Simulation summary

1. Ni5Ag in P4/mmm: MACE-MPA-0 (machine-learned potential) formation energy 0.12 eV/atom
2. Ca4GeAs in P4/mmm: PET-OMat-S (machine-learned potential) formation energy -0.78 eV/atom
3. HgGaSSe in R3m: rev-vdW-DF2 (remark: doubtful: it includes the strain energy of another functional's geometry) formation energy -0.17 eV/atom
4. Ga4PAsSb2 in Pmm2: r²SCAN formation energy -0.30 eV/atom
5. Pd2AgSn in P4/mmm: RPA@r²SCAN formation energy -0.35 eV/atom
6. Y2Ir2Ag in Immm: N12 formation energy -0.54 eV/atom
7. Sr2Pt2InSi in P4mm: r²SCAN formation energy -0.76 eV/atom
8. CsIn3Br4 in Cmmm: GGA-PBEsol formation energy -0.97 eV/atom
9. CsMgSb in P4/nmm: PET-OMAD-S (machine-learned potential) formation energy -0.62 eV/atom
10. In2Al4P3Sb3 in P3m1: r²SCAN formation energy -0.37 eV/atom
11. TaMoPt4 in Pmmm: r²SCAN formation energy -0.59 eV/atom
12. YCu4Si2 in I4/mmm: LDA (remark: doubtful: it includes the strain energy of another functional's geometry) formation energy -0.23 eV/atom
13. W2TiSe4Te2 in P3m1: r²SCAN+rVV10 formation energy -0.56 eV/atom
14. KAgB2O4 in Cm: MACE-MPA-0 (machine-learned potential) formation energy -1.98 eV/atom
15. Ba2Mg2AlGa5 in C222: r²SCAN+D3(BJ)-ATM formation energy -0.44 eV/atom
16. aluminum nitride (AlN) in P63/mmc: r²SCAN formation energy -1.29 eV/atom [measured: AlN (hexagonal, P63mc): formation enthalpy = -318.6 kJ/mol]